DFT results

r²SCAN+rVV10 with HSE06 band edges run on BN (110) (F-43m)/AgI (110) (F-43m) finished: valence offset (film less substrate) = -2.47 eV, conduction offset (film less substrate) = 1.04 eV
r²SCAN+rVV10 with HSE06 band edges run on R-3m GaGeTe(0001) on F-43m InP(111)B finished: valence offset (film less substrate) = -0.268 eV, conduction offset (film less substrate) = -0.846 eV
r²SCAN+rVV10 with HSE06 band edges run on Ca3WO6 (10-1) (P21/c)/LaCuO2 (01-12) (R-3m) finished: valence offset (film less substrate) = -1.80 eV, conduction offset (film less substrate) = -0.995 eV
r²SCAN+rVV10 with HSE06 band edges run on CaO (100) (Fm-3m)/SrBi2Ta2O9 (100) (Cmc21) finished: valence offset (film less substrate) = -0.0754 eV, conduction offset (film less substrate) = 1.50 eV
r²SCAN+rVV10 with HSE06 band edges run on F-43m InAs(110) on R3m GeTe(11-20) finished: valence offset (film less substrate) = -0.640 eV, conduction offset (film less substrate) = -1.06 eV
r²SCAN+rVV10 with HSE06 band edges run on La2SiO5 (100) (P21/c)/AlF3 (11-20) (R-3c) finished: valence offset (film less substrate) = 5.00 eV, conduction offset (film less substrate) = 0.497 eV
r²SCAN+rVV10 with HSE06 band edges run on PbTe (110) (Fm-3m)/MgWO4 (010) (P2/c), coincidence cell 2 finished: valence offset (film less substrate) = 3.18 eV, conduction offset (film less substrate) = -1.25 eV
r²SCAN+rVV10 with HSE06 band edges run on BiOBr (001) (P4/nmm)/SnSe2 (0001) (P-3m1) finished: valence offset (film less substrate) = -1.35 eV, conduction offset (film less substrate) = 0.178 eV